According to the study of adsorption in HSE06+D4 (starting from r2SCAN's structures), the (0001) surface of trigonal Ca2BeZn3P4 in P-3m1 has an adsorption energy of NH3 by HSE06+D4 of -1.26 eV.